DFT results

According to PBE, a freestanding sheet of Sn3Se5S has a calculated band gap of 0.9 eV.